DFT results

## InGa2AlSb4 [Pmn2_1, #31]
HSE06 results
calculated minimum vertical gap between the valence and conduction bands: 0.75 eV

## AgLuTe2 [P3m1, #156]
r2SCAN results
total magnetic moment per atom: 0.00 Bohr magnetons per atom